Simulation summary

According to r2SCAN+rVV10, CuCF<sub>6</sub> (P2<sub>1</sub>) has a density of 3.31 g/cm³, an energy above competing phases of 17 meV/atom and a cohesive energy of 4.10 eV/atom.

At the DFT-r2SCAN level, the (311) surface of Ru<sub>2</sub>P (diruthenium phosphide) (Fm-3m) shows a surface energy of 1.90 J/m2.

At the DFT-r2SCAN level, Ba<sub>2</sub>HfNbTe<sub>6</sub> (P2/m) shows a volume of 35.4 Å³/atom.

According to DFT-r2SCAN, K<sub>2</sub>CoO<sub>3</sub> (Cmce) has a density of 3.03 g/cm³, an energy above competing phases of -26 meV/atom and a cohesive energy of 3.99 eV/atom.

According to DFT-r2SCAN, the (214) surface of V4MnFe3 (P4/mmm) has a surface energy of 2.77 J/m2.

At the DFT-r2SCAN level, CaRuSiSe5 (P1) shows a density of 4.78 g/cm³, an energy above competing phases of 72 meV/atom, a cohesive energy of 4.11 eV/atom and a states at Fermi level of 0.08 per eV per atom.

According to DFT-HSE06, NaCaOsSiO6 (P21) has an energy of formation of -2.05 eV/atom.

At the r2SCAN+U level, CaMn<sub>2</sub>F<sub>6</sub> (P-3m1) shows a bulk modulus of 105 GPa.

According to r2SCAN+rVV10, by a search for non-collinear orders, FeIn2Te4 (Cm) has a net moment with spins free to turn of 0.22 μB per formula unit.

At the DFT-r2SCAN level, the (12-32) GeSeS<sub>2</sub> surface (R-3) shows a surface energy of 0.25 J/m2.

According to r2SCAN+rVV10, AgC<sub>2</sub>Sb (Immm) has a volume of 16.7 Å³/atom.

According to DFT-HSE06, FeCN<sub>3</sub>H<sub>6</sub>S<sub>2</sub> (C2/m) has a computed band gap of 2.81 eV.

According to DFT-r2SCAN, wurtzite magnesium monoxide has a net moment of 0.00 μB/atom.

At the DFT-r2SCAN level, AlHf<sub>3</sub>N<sub>5</sub> (Cm) shows a computed least direct gap of 1.55 eV.

According to r2SCAN+D4, AgAl<sub>4</sub>GeSb<sub>3</sub> (P-43m) has a volume of 25.6 Å³/atom.

According to LDA+U, Cu4FeTiO6 (Cm) has a twist of the spin spiral, by the generalised Bloch theorem of 423 ° per nm.